Calculated properties

the Zr$_{3}$GeO$_{8}$(001) (I$\bar{4}$2m)/ZnO(10$\bar{1}$0) (P6$_{3}$mc) heterojunction was studied in r²SCAN+rVV10 with HSE06 band edges, where its band offset VBM(Zr$_{3}$GeO$_{8}$) − VBM(ZnO) equals -1.08 eV and its band offset CBM(Zr$_{3}$GeO$_{8}$) − CBM(ZnO) equals 2.11 eV.